Task: estimate the rSCAN result for TaFeGa5 (P4/mmm) (biaxial ε_∥ = -2.25%, (001) plane).
Answer: volume 14.8 Å³ per atom